{"formula": "melt-quenched amorphous InGaZnO4 (quench rate 270 K/ps)", "case": "Zn atom (bonded to 4 O at 1.94 to 2.08 Å), defect-free quenched configuration #3", "xc": "LAK on r2SCAN geometries", "remark": "such values missed their lab check; a learned potential made the glass", "QCC C_Q for Zn-67 [MHz]": 16.0}